Crystal; Space group; Case; Method; Remark; Result
In₅AlP₄Bi₂; P3m1; -; r2SCAN+SOC; -; D(E) averaged from about 0.4 eV below to about 0.4 eV above EF 0.134 states/eV per atom
Fe₂Rh₈Zn₂SnPb₃; I4/mmm; -1.6% [001] uniaxial strain; HSE12s; doubtful: the cells may be in different spin or electronic states, so their differences needn't come from the stated change; "D(E) averaged from about 0.4 eV below to about 0.4 eV above EF 0.237 states/eV per atom; DOS spin polarization near EF -4.08 %; maximum local spin moment 3.637 Bohr magnetons"
Sn₅Se₆; R3̄m; -; SCAN+rVV10; -; D(E) averaged from about 0.4 eV below to about 0.4 eV above EF 0.395 states/eV per atom
Ge₃Sc₂Se₃Te₃; R3m; -; r2SCAN+rVV10; -; D(E) averaged from about 0.4 eV below to about 0.4 eV above EF 0.197 states/eV per atom